Calculated properties

Crystal & Space group & Case & Method & Remark & Result \\
\hline
ordered Ba$_{0.5}$Sr$_{0.5}$ZrO$_3$ & Amm2, No. 38 & - & DFT-PBEsol & - & volume 14 Å³/atom \\
SiC$_3$ (11-20) & R3m, No. 160 & 8.5 Å thick layer & MEAM (force field) & - & surface energy 2.7 J/m2 \\
Si4CGe3 & Amm2 & neutral H interstitial, 32-atom cell & DFT-PBE & - & largest shift of a host atom 1.537 Å \\
CsHSeO$_4$ (cesium hydrogen selenate) & P2$_1$/c, No. 14 & - & DFT-PBEsol & - & mean distance from Se to its 4 nearest neighbours 1.675 Å \\
D022 VAl3 & I4/mmm & (100) surface, 7.5 Å film & WC & - & density of states within about 0.2 eV of the Fermi level 0.669 states/eV per atom; spin polarisation near the Fermi level -3.94 %; largest spin moment on one atom 0.814 μB \\
ordered Sn$_{0.5}$Ge$_{0.5}$Se & Pmc2$_1$, No. 26 & neutral Se-site vacancy (V$_\text{Se}$) (next to 1 Ge and 2 Sn), 32-atom cell, μ$_i$ = μ$_i$(pure element) & PET-OMat-S (machine-learned potential) & doubtful: it includes the strain energy of another functional's geometry & formation energy 2.1 eV \\
In$_3$NPSb & P3m1, No. 156 & neutral P on the Sb site (P$_\text{Sb}$), 24-atom host supercell & DFT-PBEsol & - & mean outward shift of the defect site's first shell of neighbours -0.199 Å; largest shift of a host atom 0.345 Å \\
ordered Mg$_{0.5}$Zn$_{0.5}$O & Cmmm, No. 65 & - & DFT-PBE & doubtful & mean electronic relative permittivity 3.563 \\